Crystal & Symmetry & Case & Method & Remark & Electron effective mass [m_e] & experiment \\
\hline
trigonal Zn5CaSe2Te4 & P3m1 & - & PBEsol & - & 0.11 & - \\
tetragonal In2Zn5Se8 & I-4m2 & - & r2SCAN & - & 0.13 & - \\
rhombohedral ZrLa2MgO6 & R-3 & (0001) biaxial strain, ε = +0.5% & PBEsol & - & 1.98 & - \\
tetragonal tantalum(V) fluoride & P4/n & using the VF5 cell parameters & HSE06+D3 & doubtful & 5.47 & - \\
cubic VNa3Te4 & P-43m & using the Ag3VTe4 cell parameters & r2SCAN & - & 1.62 & - \\
delafossite copper aluminum dioxide & R-3m & +2% strain along [0001], no Poisson relaxation & HSE06 & - & 0.64 & - \\
monoclinic PbMg3SrN4 & Cm & +3% uniaxial strain parallel to [001] & PBEsol & - & 0.13 & - \\
C6H6O4 & P21 & at 2 GPa & rVV10 & - & 2.03 & - \\
orthorhombic GaB3N4 & Imm2 & 6 GPa & LDA & - & 0.38 & - \\
tetragonal SnMgCs2Se4 & I-42m & - & WC & - & 0.29 & - \\
tetragonal carbon dioxide & P42/mnm & - & TASK & - & 2.39 & - \\
trigonal calcium astatide & P-3m1 & (0001) biaxial strain, ε = +1% & rev-vdW-DF2 & - & 0.19 & - \\
rhombohedral titanium nitride bromide & R-3m & (0001) biaxial strain, ε = +1.5% & rev-vdW-DF2 & - & 1.40 & - \\
monoclinic TlBi2S4Cl & C2/m & 1.5 GPa & mBEEF & - & 0.34 & - \\
Ca2PI & P3m1 & - & SCAN & - & 0.78 & - \\
monoclinic ordered Rb2Zn0.5Cd0.5Si0.5Sn0.5 & Cm & - & r2SCAN & - & 0.77 & - \\
triclinic C12H14Cl4N4O2Pt & P-1 & 4.5 GPa & rVV10 & - & 2.42 & - \\
orthorhombic CN6O & Pnma & (001) biaxial strain, ε = +2.25% & r2SCAN+D3(BJ) & doubtful & 3.18 & - \\
C4H10N4Se2 & P-1 & at 4 GPa & rVV10 & - & 1.95 & - \\
trigonal Mo2InCsO8 & P-3m1 & +2.4% uniaxial strain parallel to [11-20] & r2SCAN & doubtful & 2.62 & - \\
trigonal TeAsBr & P3m1 & - & rev-vdW-DF2 & - & 0.22 & - \\
orthorhombic magnesium titanium trioxide & Cmcm & using the MgSiO3 cell parameters & PBEsol & - & 0.90 & - \\
orthorhombic silver(I) tricyanomethanide & Ima2 & +1.6% biaxial strain in (010), no Poisson relaxation & rev-vdW-DF2 & doubtful & 4.54 & - \\
LiNbO3-type zinc metagermanate & R3c & - & optB86b-vdW & - & 0.23 & - \\
sphalerite zinc telluride & - & +3.38% [110]/[001] shear strain & PBEsol & - & 0.08 & unstrained ZnTe (cubic (Td), F-43m): electron mass = 0.12 m_e (single crystal) \\
orthorhombic ordered Sc0.2Al0.8N & Immm & (001) biaxial strain, ε = -1.2% & PBEsol & - & 0.47 & - \\
trigonal ordered MgS0.125Se0.875 & P3m1 & (0001) biaxial strain, ε = -3% & PBEsol & - & 0.20 & - \\
tetragonal carbon bisulfide & P42/mnm & 1 GPa & r2SCAN+rVV10 & - & 0.96 & - \\
triclinic ordered Si0.5Ge1.5N2O & P1 & (001) biaxial strain, ε = +4.5% & r2SCAN & - & 0.34 & - \\
monoclinic AuAs3O6 & P2/m & - & TM & - & 0.63 & - \\
orthorhombic sodium monouranate & Pbam & +3% [010]/[100] shear strain & LDA & doubtful & 8.04 & - \\
tetragonal CdBeSi2As4 & I-4 & - & SCAN & doubtful & 0.25 & - \\